Computed values

PBEsol+U+V (U and V by linear response) run on CoF3 (Pnma), element: Co finished: largest magnetic moment on any atom calculated with PBEsol+U+V = 3.04 μB